[HSE] hexagonal GaN, nearest-neighbor Li_{Ga}–P_{N} pair, charge +1, spin 1/2, about C1 symmetry, nucleus: Ga with 3 N at 1.88 to 1.90 Å, 2.94 Å from the atom with the most spin (remark: this charge is never the stable one; the isotropic part lacks core polarization): isotropic hyperfine parameter a(⁶⁹Ga) = -6.13 MHz, Ga-69 dipolar hyperfine constant A_dip (A∥ = A_iso + 2A_dip) = 7.11 MHz
[PBEsol on HSE06 geometries] monoclinic Ga2O3, Pd_{Ga} defect, charge -1, spin 1, on the Ga site with 6 O at a mean 2.00 Å, about Cs symmetry, nucleus: Ga with 6 O at 1.95 to 2.10 Å, 3.1 Å from the atom with the most spin, mean of 2 alike (remark: the isotropic part lacks core polarization): isotropic hyperfine parameter a(⁶⁹Ga) = -9.69 MHz, Ga-69 dipolar hyperfine constant A_dip (A∥ = A_iso + 2A_dip) = 0.26 MHz